r²SCAN run on KLiPb2S3 (Cm) (remark: without LO-TO splitting) finished: top zone-centre optical mode = 392 cm^-1
PET-OMat-S (machine-learned potential) run on Ag2MgSiTe4 (I-4) (remark: without LO-TO splitting) finished: top zone-centre optical mode = 327 cm^-1
PET-OMat-S (machine-learned potential) run on MgMnIn4Se8 (R3m) (remark: not the ground state; without LO-TO splitting) finished: top zone-centre optical mode = 253 cm^-1
PET-OMat-S (machine-learned potential) run on Ti3Ge (Pm-3n) (remark: without LO-TO splitting) finished: top zone-centre optical mode = 314 cm^-1